First-principles data

compound, symmetry, case, functional, remark, surface energy [J/m²]
Mg5YAg6 (001), P2/m, thickness t = 14.2 Å, OFR2, doubtful: it includes the strain energy of another functional's geometry, 0.9
Ni7Cu2 (10-10), P-62m, thickness t = 5.9 Å, MACE-MPA-0 (machine-learned potential), -, 1.8
alpha-WB (100), -, thickness t = 4.7 Å, PBEsol, -, 4.0
CdHg2Se3, Cc, "(010) surface, 6.5 Å film", PBEsol, -, 0.3
TaWC2 (11-20), P-6m2, thickness t = 7.4 Å, r²SCAN, -, 3.3
CdHg2ZnS4, P3m1, "(11-20) surface, 6.1 Å film", r²SCAN+rVV10, doubtful: it includes the strain energy of another functional's geometry, 0.4
Sc2ZnAl3 (10-10), P6_3/mmc, thickness t = 4.6 Å, MACE-MPA-0 (machine-learned potential), -, 1.3
Ba2RhPdGa, P4/nmm, "(100) surface, 8.9 Å film", HSE06, doubtful: it includes the strain energy of another functional's geometry, 0.7
Zr3Pd2Al, P4/mmm, "(101) surface, 11.7 Å film", HSE06, doubtful: it includes the strain energy of another functional's geometry, 1.8
SrHN (010), Cmcm, thickness t = 12.6 Å, TM, -, 0.7
RhPdNiAl (110), F-43m, thickness t = 8.4 Å, r²SCAN, doubtful: it includes the strain energy of another functional's geometry, 1.8
K2NiF4-type Sr2RuO4 (001), -, thickness t = 6.3 Å, HSE06, doubtful: it includes the strain energy of another functional's geometry, 0.7
ordered Ga0.5Al0.5P (11-20), R-3m, thickness t = 7.7 Å, PBEsol, -, 1.0
La6NiSn2 (111), Fm-3m, thickness t = 11.7 Å, HSE06, doubtful: it includes the strain energy of another functional's geometry, 0.7
Mg3RhAl3Si2 (10-10), P-62m, thickness t = 17.4 Å, r²SCAN+SOC, doubtful: it includes the strain energy of another functional's geometry, 1.0
Pt6Cu5As (001), Immm, thickness t = 11.8 Å, r²SCAN, -, 2.1
LuCuAs2, P4/nmm, "(100) surface, 5.7 Å film", mBEEF, doubtful: it includes the strain energy of another functional's geometry, 1.3
TaPd2Au6 (001), C2/m, thickness t = 12.2 Å, MS-B86bl, doubtful: it includes the strain energy of another functional's geometry, 1.1
PuNiC2, Amm2, "(010) surface, 4.5 Å film", PBEsol, -, 2.2
hexagonal K3Bi (0001), P6_3/mmc, thickness t = 16.3 Å, PBEsol, -, 0.2
NaNpCO5, Pmn21, "(100) surface, 4.9 Å film", BEEF-vdW, doubtful: it includes the strain energy of another functional's geometry, 0.7
ordered In0.6Al0.4P0.2Sb0.8 (010), Cm, thickness t = 4.4 Å, MACE-MPA-0 (machine-learned potential), -, 0.4
Mg2InBi (100), Pmmn, thickness t = 10.6 Å, vdW-DF3-opt1, doubtful: it includes the strain energy of another functional's geometry, 0.4
YSc4AlN6, C2/m, "(100) surface, 4.7 Å film", PET-OMat-S+D3(BJ) (machine-learned potential), doubtful: the cell's symmetry or starting geometry may have kept it from a lower structure, 3.4